Ru<sub>6</sub>Li<sub>2</sub>NaO<sub>12</sub> in P-6 was studied in DFT (r2SCAN), where its magnetization M equals 0.04 Bohr magnetons per atom.
La2Ni2Ge in C2/c was studied in DFT (r2SCAN), where its real part of the dielectric function at 633 nm equals 4.3 and its imaginary part of the dielectric function at 633 nm equals 23.
SnBiO<sub>2</sub>F in P2<sub>1</sub>/m was studied in hybrid DFT (HSE06), where its theoretical energy gap equals 2.61 eV.
HfNaCsBr<sub>6</sub> in P-31c was studied in r2SCAN+rVV10, where its Br-site V<sub>zz</sub> equals 15.8 ×10²¹ V/m², its EFG asymmetry parameter η at the Br site equals 0.15, its Br quadrupolar coupling magnitude equals 118 MHz and its highest nuclear quadrupole resonance frequency of bromine equals 59.2 MHz.
Within DFT (r2SCAN), Ba<sub>2</sub>CuP<sub>2</sub>O<sub>8</sub> in C2/m is found to have a C44 of 14.0 GPa, a C55 of 27.2 GPa, a C66 of 20.7 GPa, a C15 of 1.3 GPa, a C25 of 5.4 GPa and a C35 of -4.6 GPa.
Cu<sub>2</sub>SrF<sub>6</sub> in C2/m was studied in r2SCAN+U, where its average QTAIM charge of Sr equals 1.76 e, its average QTAIM charge of Cu equals 1.44 e and its average QTAIM charge of F equals -0.77 e.
AlCrV in C2/m was studied in DFT (r2SCAN), where its electron effective mass equals 2.40 m₀.
Within r2SCAN+rVV10, TlNbK<sub>6</sub>As<sub>4</sub> in Pnma is found to have a Nb-site V<sub>zz</sub> of -0.95 ×10²¹ V/m², an EFG asymmetry parameter η at the Nb site of 0.66, a Nb quadrupolar coupling magnitude of 7.34 MHz, a highest nuclear quadrupole resonance frequency of niobium of 1.18 MHz, a Tl-site V<sub>zz</sub> of 32.7 ×10²¹ V/m² and an EFG asymmetry parameter η at the Tl site of 0.33.